Computed values

- TiTaN₂ in I4₁/amd, #141, one H atom captured by the Ta monovacancy: RPBE on rescaled r2SCAN geometries (remark: not checked against measurements; the real crystal is probably full of vacancies, unlike this ideal one; the lone vacancy reconstructs, with one Ti atom moved from its own site to a site of Ta) log10 of the vacancy concentration per host atom required to trap 50% of the H at 100 °C -17.6, log10 of the vacancy concentration per host atom required to trap 50% of the H at 400 °C -10.0, log10 of the vacancy concentration per host atom required to trap 50% of the H at 800 °C -6.5
- NiSi₂ in Fm3̄m, #225, one H atom captured by the Si monovacancy: r2SCAN+rVV10 on rescaled r2SCAN geometries (remark: not checked against measurements) log10 of the vacancy concentration per host atom required to trap 50% of the H at 100 °C -17.0, log10 of the vacancy concentration per host atom required to trap 50% of the H at 400 °C -9.9, log10 of the vacancy concentration per host atom required to trap 50% of the H at 800 °C -6.4